Computed values

[HLE16] BaO₈V₃ [P2₁/m, #11], point defect Ru_V (site 2 of 3), 1 in 12: total spin moment m_s of the cell = 5.002 Bohr magnetons, largest local magnetic moment (spin contribution) = 1.395 Bohr magnetons
[BEEF-vdW] Ca₂HfN₄Ta [P2/m, #10]: electronic density of states near the Fermi level (within about 0.4 eV) = 0.206 states/eV per atom
[DFT (PBEsol)] O₇Ta₂Th [P1̄, #2], point defect V_Th⁰, 40-atom cell, from the pure elements (remark: doubtful: it relaxed to a cell whose proportions differ from the given one's by over 8%): ΔE_f = 17.3 eV
[SevenNet-l3i5 (machine-learned potential)] Au₃Ca₂Pd₂ [C2/m, #12]: G_VRH = 22.06 GPa, Young's modulus (Voigt–Reuss–Hill average) = 60.50 GPa, polycrystalline Poisson's ratio ν (Hill average) = 0.371, isotropic aggregate V_P = 3.280 km/s, polycrystalline shear wave velocity = 1.485 km/s, Debye temperature from elastic wave velocities = 180.8 K
[DFT (r2SCAN)] zircon-type LuVO4 [I41/amd], Cd substituting for V, 1 in 6: lattice parameter a = 7.066 Å, cell length c = 6.296 Å, mean dopant–neighbour distance over the 4 closest atoms = 2.016 Å, relative change in volume per atom = 2.768 %
[mBEEF] MgTe₅Y₄ (100) surface [I4/m, #87], 9.6 Å film: electronic density of states near the Fermi level (within about 0.2 eV) = 0.518 states/eV per atom
[DFT (PBEsol)] Mo2Al [P-3m1]: single-crystal elastic constant C13 = 119.6 GPa, single-crystal elastic constant C33 = 387.0 GPa, single-crystal elastic constant C44 = 74.07 GPa, polycrystalline Poisson's ratio ν (Hill average) = 0.320, isotropic aggregate V_P = 6.478 km/s, polycrystalline shear wave velocity = 3.334 km/s
[hybrid DFT (HSE06)] HfIr₂Mg [P4/mmm, #123] (remark: doubtful: it includes the strain energy of another functional's geometry): formation energy from the elements = -1.0 eV per atom
[DFT (r2SCAN)] Hf₂In₃Zr (010) surface [Cmmm, #65], 6.6 Å film: E_vac − E_F = 4.0 eV
[MACE-MPA-0 (machine-learned potential)] AuCa₃Pt₂ [Cmmm, #65] (remark: without LO-TO splitting): highest-frequency Γ mode without LO–TO splitting = 192 cm⁻¹
[DFT (r2SCAN)] Al₁₂W [Im3̄, #204], point defect Sn_Al, 1 in 24: lattice parameter a = 7.591 Å, mean dopant–neighbour distance over the 11 closest atoms = 2.907 Å, relative change in volume per atom = 2.091 %
[DFT (r2SCAN)] B₂NP (110) surface [Pmc2₁, #26], 7.5 Å film: conduction band minimum below the vacuum level = 4.0 eV
[PBEsol+D3] AgLaMgSi₂ [I4̄m2, #119] (remark: doubtful: it includes the strain energy of another functional's geometry): formation energy from the elements = -0.6 eV per atom
[DFT (PBEsol)] AgCu₂Ni₃Sn₂ [P4̄m2, #115], point defect Ag_Cu⁰, 32-atom cell: electronic density of states near the Fermi level (within about 0.4 eV) = 0.511 states/eV per atom
[WC] BiO₂Y₂ [I4/mmm, #139]: electronic density of states near the Fermi level (within about 0.4 eV) = 0.123 states/eV per atom
[hybrid DFT (HSE06)] Be12W [I4/mmm], neutral Be vacancy (10-fold site), 52-atom cell: electronic density of states near the Fermi level (within about 0.4 eV) = 0.112 states/eV per atom
[HSE06+D3(BJ)] Hf₂Se₁₀VZr₂ [C2/m, #12], atomically thin sheet, 2 layers: magnetic moment = 0.1 Bohr magnetons per atom
[PET-MAD-S 1.6 (machine-learned potential)] BaAu3Ge [P4/nmm]: formation energy from the elements = -0.6 eV per atom
[PET-MAD-S 1.6 (machine-learned potential)] GaPdRhZn [F4̄3m, #216]: formation energy from the elements = -0.7 eV per atom
[PET-OMAD-S (machine-learned potential)] As₆BaSr₈ [R3̄, #148]: single-crystal elastic constant C44 = 28.20 GPa, polycrystalline Poisson's ratio ν (Hill average) = 0.287
[BLYP] Li₂N₅Ta₃ [C2/m, #12], point defect Nb_Ta (site 2 of 3), 8.33% Nb: electronic density of states near the Fermi level (within about 0.4 eV) = 0.154 states/eV per atom
[r²SCAN+D4] Cu₂F₆La (110) surface [C2/m, #12], 3.7 Å film: surface energy = 0.4 J/m^2
[DFT (PBEsol)] GaN₆Sc₅ [C2/m, #12], point defect Zr_Sc (site 2 of 3), 1 in 15: ΔE_sub = -0.1 eV
[DFT (PBEsol)] AlPtSc (001) surface [Pnma, #62], 3.8 Å film: electronic density of states near the Fermi level (within about 0.2 eV) = 0.780 states/eV per atom
[v2-sregTM] PSeTi (100) surface [Immm, #71], 10.0 Å film: E_vac − E_F = 4.9 eV
[DFT-LDA] titanium monoxide [Pm, #6], point defect S_O (site 1 of 9), 1 in 18: electronic density of states near the Fermi level (within about 0.4 eV) = 0.387 states/eV per atom
[vdW-DF2] Fe2NiP [P1], Os substituting for Fe (next to 7 Fe, 3 Ni and 4 P), 1 in 16: electronic density of states near the Fermi level (within about 0.4 eV) = 0.814 states/eV per atom, spin polarization around the Fermi energy = -22.62 %, total spin moment m_s of the cell = 28.07 Bohr magnetons, largest local magnetic moment (spin contribution) = 2.220 Bohr magnetons
[DFT (PBEsol)] L12 triiron aluminide: magnetic moment = 1.7 Bohr magnetons per atom; vs experiment: Fe3Al (Fm-3m): saturation moment per atom = 1.3 μB
[EAM (force field)] Ag₃Al₂Au₃ (101̄0) surface [P6̄2m, #189], 6.3 Å film: surface energy = 1.0 J/m^2
[DFT (r2SCAN)] Cu₂La₃Zn (110) surface [P4/mmm, #123], 7.7 Å film: average nearest-neighbor distance = 3.054 Å, z_max − z_min of the slab's atomic positions = 5.168 Å, minimum nearest-neighbour distance = 2.914 Å
[DFT (r2SCAN)] aluminum diboride [P6/mmm, #191], point defect Cu_Al, 1 in 8: lattice parameter a = 2.997 Å, cell length c = 3.244 Å, mean dopant–neighbour distance over the 12 closest atoms = 2.384 Å, relative change in volume per atom = -0.255 %
[hybrid DFT (HSE06)] B₄ReU (010) surface [Cmmm, #65], 13.9 Å film (remark: doubtful: it includes the strain energy of another functional's geometry): surface energy = 3.0 J/m^2